formula, symmetry, theory, remark, energy of mixing from Cr4AgZnTe8 and Cr4AgZnSe8 in the F-43m structure [meV/atom]
Cr₄AgZnTe₂Se₆, #160, r2SCAN+rVV10, doubtful: it includes the strain energy of another functional's geometry, 15.42